Compound & System & Method & Remark & Hf 4f7/2 core-level shift with respect to the substrate line [eV] \\
\hline
aminated (001) surface of monoclinic HfO$_2$ with 3.8 bridging NH$_2$ and 3.8 bridging OH groups per nm² & surface Hf atom (bonded to 5 O and N, and to O of the adsorbate; 1.2 Å below the adsorbate-free surface's top heavy atom) beside the adsorbed product of the step N-H* + MoO2Cl2 → N-MoO2Cl* + HCl, surface coverage 0.95 nm⁻² & PBEsol ΔSCF on r2SCAN+rVV10 geometries & its lab check passed, but had no case like this; the surface is metastable, as it has a lower form; the product may have lower forms; less sure for a transition metal in a compound & -0.07 \\